Compound  Symmetry  Case  Theory  Remark  Result
CaIn$_2$Sb  No. 123  fixed CaIn$_2$Bi cell  HLE17  -  N(E) within ~0.2 eV of E$_F$ 0.392 states/eV per atom
HfFe$_4$Co  No. 216  -  LAK  -  N(E) within ~0.2 eV of E$_F$ 0.754 states/eV per atom; near-E$_F$ spin polarization -52.14 %; maximum local spin moment 2.635 μB
HfNiCuAl  P-3m1  -  HSE06  -  N(E) within ~0.2 eV of E$_F$ 0.357 states/eV per atom
La2Rh3Al  R-3m  -  HSE06  -  N(E) within ~0.2 eV of E$_F$ 0.271 states/eV per atom; G$_{Hill}$ 43.79 GPa; Young's modulus (Voigt–Reuss–Hill average) 116.6 GPa; elastic stiffness constant C$_{11}$ 187.9 GPa; elastic stiffness constant C$_{12}$ 48.73 GPa; elastic stiffness constant C$_{13}$ 85.76 GPa
LaFeGa$_5$  No. 123  -  HSE06  not the ground state; doubtful  N(E) within ~0.2 eV of E$_F$ 0.332 states/eV per atom
Ta4Au  Fmmm  -  MS-B86bl  -  N(E) within ~0.2 eV of E$_F$ 0.958 states/eV per atom
CaCuO$_2$  No. 65  +3% (010) biaxial strain, out-of-plane dimension fixed  PBEsol  -  N(E) within ~0.2 eV of E$_F$ 0.277 states/eV per atom; E$_{strain}$ 18.02 meV atom⁻¹; half-trace of the in-plane stress tensor (compression negative) 7.795 GPa
YPd$_2$Pb$_2$  No. 139  -  r2SCAN  -  N(E) within ~0.2 eV of E$_F$ 0.507 states/eV per atom